Calculated properties

## Ti2GeO6 [C2]
PBE results
energy of mixing ΔE_mix (reference states: GeO2 and TiO2, both in space group P3221): -0.825 meV per atom